HSE06 gives a (110) film of ordered Mg₀.₈Zn₀.₂Ag (with a thickness of about 9 Å) (remark: doubtful) a density of states N(E) averaged over approximately E_F ± 0.2 eV of 0.310 states/eV per atom.

PBEsol gives a (001) film of Ti₂MoGe₂Si₄ (thickness t ≈ 13 Å (ordered-cell indices)) a density of states N(E) averaged over approximately E_F ± 0.2 eV of 0.656 states/eV per atom.

HISS gives Sc₂SbTe(11-20) surface [R-3m] (8.2 Å thick layer) a density of states N(E) averaged over approximately E_F ± 0.2 eV of 0.609 states/eV per atom.

PBEsol gives the (11-20) surface of Y4C2Te [R-3m] (5.5 Å film) a density of states N(E) averaged over approximately E_F ± 0.2 eV of 0.834 states/eV per atom.

r²SCAN predicts that MnSi2 [I4/mmm] has a density of states N(E) averaged over approximately E_F ± 0.2 eV of 0.208 states/eV per atom, a Fermi-surface average of v_F of 4.845 10⁵ m/s, a spin polarisation of the electronic states near the Fermi level of 84.53 %, a G_Hill of 141.2 GPa, a VRH-averaged elastic modulus E of 344.2 GPa and an elastic stiffness c11 of 295.1 GPa.

r2SCAN+SOC gives the (100) surface of Ca3RhCu [Pmmn] (12.6 Å film) (remark: doubtful) a density of states N(E) averaged over approximately E_F ± 0.2 eV of 0.557 states/eV per atom.

WC predicts that the (001) surface of Rb [I4/mmm] (10.7 Å film) (remark: doubtful) has a density of states N(E) averaged over approximately E_F ± 0.2 eV of 0.988 states/eV per atom.

rVV10 gives a sheet of TaPtSe3Te [Cm] (1 layer) a density of states N(E) averaged over approximately E_F ± 0.2 eV of 0.684 states/eV per atom.

PBEsol predicts that a (110) film of Ta3Cr (about 9 Å thick, with Mn for the outermost Cr) has a density of states N(E) averaged over approximately E_F ± 0.2 eV of 1.005 states/eV per atom.

HSE06 gives Zr₃Co₂PdAl₃ [P-62m] a density of states N(E) averaged over approximately E_F ± 0.2 eV of 0.399 states/eV per atom.

PBEsol gives RhPtCu₄ [P4/mmm] a density of states N(E) averaged over approximately E_F ± 0.2 eV of 0.764 states/eV per atom.

r2SCAN+SOC predicts that Ba₆Mg₂In [Fmmm] has a density of states N(E) averaged over approximately E_F ± 0.2 eV of 0.918 states/eV per atom.